MACE-MPA-0+D3(BJ) (machine-learned potential) gives calcium strontium hafnium oxide (CaSrHf2O6) (P4/mmm, tetragonal) a G_Hill of 90.63 GPa, a modulus of elasticity (Hill average) of 231.5 GPa, a second-order elastic constant C11 of 357.0 GPa, a second-order elastic constant C12 of 82.19 GPa, a second-order elastic constant C13 of 80.22 GPa and a second-order elastic constant C33 of 359.4 GPa.